Ti3Fe5RuGe3 (Imm2); HSE; volume per atom: 12.0 Å³/atom